Calculated properties

Crystal, Case, Method, Remark, Result
"free-standing ZrO2 slab (parent phase: polar orthorhombic Pca21, orientation: (011), cation layers: 8)", "polarization along c, 1 Cl⁻ adsorbed on the positive surface and 1 H⁺ on the negative surface per 38 Å² cell", one-shot HSE06 on r2SCAN+rVV10 orbitals and geometries, this method missed its lab check; sensitive to the arrangement of H; the k-mesh can miss a band edge, "ionisation energy (from the bulk band edge, polarization's positive face) 9.49 eV; ionisation energy (from the bulk band edge, polarization's negative face) 6.86 eV"
a free-standing (100) film of 6 cation layers cut from polar orthorhombic (Pca21) HfO2, "polar axis c, with 1 HF taken up on each face per 25 Å² cell", one-shot HSE06 on r2SCAN+rVV10 orbitals and geometries, not checked against measurements; sensitive to the arrangement of H; the k-mesh can miss a band edge, ionisation energy (mean of both faces) 8.79 eV; electron affinity (mean of both faces) 2.56 eV; calculated band gap (counting any surface states) 6.23 eV
free-standing (111) slab of nonpolar orthorhombic (Pbcn) Hf0.5Zr0.5O2 with 5 cation layers, "indices defined for lattice constants 4.9, 5.7, 5.2 Å, hafnium and zirconium occupying alternate planes, nothing adsorbed", one-shot HSE06 on r2SCAN+rVV10 orbitals and geometries, not checked against measurements; it may have no barrier to the lower form; only metastable; the k-mesh can miss a band edge, ionisation energy (face with the higher vacuum level) 7.78 eV; ionisation energy (face with the lower vacuum level) 7.63 eV; electron affinity (face with the higher vacuum level) 2.33 eV; electron affinity (face with the lower vacuum level) 2.17 eV; calculated band gap (counting any surface states) 5.46 eV